{"formula": "alpha-Al2O3", "sg": "R-3c", "case": "Zn on Al's site next to interstitial H, net spin 0 μB at charge 0 and 1 μB at charge -1, in a metastable form at charge 0", "xc": "DFT-r2SCAN", "remark": "one charge is never the lowest (negative U); from an extrapolated curve; such values missed their lab check", "lattice relaxation energy in charge state -1, starting from the relaxed structure of charge state 0 [eV]": 3.53}